DFT results

compound	space group	case	method	remark	result	experimental value
CaB2PtO6	R-3, rhombohedral	biaxial ε_∥ = +1.5%, (10-10) plane	DFT (PBEsol)	doubtful	hole effective mass (harmonic mean over directions) 2.340 m0	-
CaIn2Se4	I-4, tetragonal	-	DFT (PBEsol)	-	hole effective mass (harmonic mean over directions) 1.010 m0	-
Rb2SeCl3I3	R3m, rhombohedral	-	PBE+D3(BJ)	-	hole effective mass (harmonic mean over directions) 1.075 m0	-
LiBaTiBiO6	F-43m	at 12 GPa	PBE+U	doubtful	hole effective mass (harmonic mean over directions) 1.286 m0	-
ordered AlSe0.75S0.25	Cm, monoclinic	at the lattice parameters of Ga4Se3S	r2SCAN+rVV10	-	hole effective mass (harmonic mean over directions) 0.484 m0	-
beta-quartz silica	-	-	mBJ	doubtful	hole effective mass (harmonic mean over directions) 3.506 m0	-
lead(II) oxide (PbO)	Cmce, orthorhombic	-	DFT (LDA)	-	hole effective mass (harmonic mean over directions) 2.084 m0	-
ScPb2SbO6	P4/mmm, tetragonal	biaxial ε_∥ = +2.4%, (100) plane	DFT (PBE)	-	hole effective mass (harmonic mean over directions) 0.632 m0; E_strain 12.34 meV atom⁻¹; average in-plane stress (σ_xx + σ_yy)/2 (tensile > 0) 5.765 GPa	-
ScGaAl2N4	P4/mmm	-	DFT (r2SCAN)	-	hole effective mass (harmonic mean over directions) 0.361 m0; shear modulus (VRH average) 181.1 GPa; polycrystalline Young's modulus (Hill) 434.2 GPa; elastic stiffness constant C11 503.5 GPa; elastic stiffness constant C12 31.67 GPa	-
ordered Ge1.5Si1.5N4	R3, rhombohedral	under +1.5% shear between [0001] and [11-20]	AM05	doubtful	hole effective mass (harmonic mean over directions) 1.253 m0	-
ordered W0.5Mo0.5Se2	-	nanosheet, +1% equibiaxial in-plane strain	GFN1-xTB (tight binding)	-	hole effective mass (harmonic mean over directions) 0.949 m0; E_strain 2.097 meV atom⁻¹; mean in-plane stress (σ_xx + σ_yy)/2 (negative in compression) 1.037 N/m	-
ScInGa2O6	R3, rhombohedral	-	DFT (PBE)	doubtful	hole effective mass (harmonic mean over directions) 1.918 m0	-
ZrTiO4	Pnc2	-	DFT (LDA)	doubtful	hole effective mass (harmonic mean over directions) 2.918 m0	-
MgCd2ZnTe4	I-4, tetragonal	-	DFT (PBE)	-	hole effective mass (harmonic mean over directions) 0.223 m0; shear modulus (VRH average) 14.80 GPa; polycrystalline Young's modulus (Hill) 39.16 GPa; elastic stiffness constant C11 49.09 GPa; elastic stiffness constant C12 30.61 GPa	-
HfTi3O8	Cmmm	-	DFT (PBEsol)	-	hole effective mass (harmonic mean over directions) 2.488 m0	-
kesterite-type MgCu2SnS4	-	+1.5% [001] uniaxial strain	DFT (PBEsol)	-	hole effective mass (harmonic mean over directions) 0.248 m0; E_strain 0.589 meV atom⁻¹; σ (uniaxial, tension positive) 0.677 GPa	-
perovskite MgGeO3	Pnma	-	mBJ	-	hole effective mass (harmonic mean over directions) 1.624 m0	-
Be2SnSiN4	Ama2, orthorhombic	-	vdW-DF	-	hole effective mass (harmonic mean over directions) 0.710 m0	-
PbSi4C5	R3m, rhombohedral	-	GFN1-xTB (tight binding)	-	hole effective mass (harmonic mean over directions) 1.508 m0	-
Mg2CrMoO8	I-4m2, tetragonal	-	DFT (r2SCAN)	doubtful	hole effective mass (harmonic mean over directions) 7.690 m0	-
zinc sulfide (ZnS)	P3m1, trigonal	ε = -3.6% along [0001], all other strain components zero	RPBE	-	hole effective mass (harmonic mean over directions) 0.423 m0	unstrained ZnS (phase not stated): hole mass = 0.59 m_e
ordered Ge0.5Si0.5O2	Cmmm, orthorhombic	+1.6% [100] uniaxial strain	DFT (PBE)	-	hole effective mass (harmonic mean over directions) 1.317 m0	-
tetragonal perovskite barium titanate	-	biaxial ε_∥ = +2.4%, (110) plane	DFT (PBE)	doubtful	hole effective mass (harmonic mean over directions) 1.346 m0	-
GaY2N3	P3m1, trigonal	-	WC	-	hole effective mass (harmonic mean over directions) 1.885 m0	-